{"formula": "rhombohedral ScCsTe₂", "sg": "R3̄m, no. 166", "xc": "LAK", "mean electron effective mass [electron masses]": 0.56}
{"formula": "tetragonal CuLa₂LiO₂Te₂", "sg": "P4̄m2, no. 115", "xc": "r2SCAN meta-GGA", "remark": "doubtful", "mean electron effective mass [electron masses]": 0.58}
{"formula": "rhombohedral LaCsO₂", "sg": "R3m, no. 160", "xc": "r2SCAN meta-GGA", "mean electron effective mass [electron masses]": 0.56}
{"formula": "tetragonal GaInNa₂Se₄", "sg": "I4̄2m, no. 121", "xc": "DFT-LDA", "mean electron effective mass [electron masses]": 0.14}
{"formula": "trigonal Li₃H₂F", "sg": "P3̄m1, no. 164", "xc": "r2SCAN meta-GGA", "mean electron effective mass [electron masses]": 0.52}
{"formula": "rhombohedral Sn₇S₂SeTe₄", "sg": "R3m, no. 160", "xc": "r2SCAN meta-GGA", "remark": "doubtful: the gap is so narrow that the bands may be inverted", "mean electron effective mass [electron masses]": 0.17}
{"formula": "orthorhombic Al₃In₂P₄As", "sg": "Imm2, no. 44", "xc": "MVS", "remark": "doubtful", "mean electron effective mass [electron masses]": 0.33}
{"formula": "tetragonal BiSrBaF", "sg": "P4/nmm, no. 129", "xc": "PBEsol+D3", "mean electron effective mass [electron masses]": 0.51}
{"formula": "Rb3NbSe4", "sg": "I-43m", "xc": "r2SCAN-L", "mean electron effective mass [electron masses]": 1.03}
{"formula": "tetragonal ordered Mg₀.₈Zn₀.₂S", "sg": "I4̄m2, no. 119", "xc": "r2SCAN+rVV10", "mean electron effective mass [electron masses]": 0.26}
{"formula": "Li2Au2TiS4", "sg": "I-42m", "xc": "r2SCAN+D3(BJ)", "mean electron effective mass [electron masses]": 0.49}
{"formula": "Sr3Ga2O6", "sg": "I4/mmm", "xc": "GGA-PBEsol", "mean electron effective mass [electron masses]": 0.34}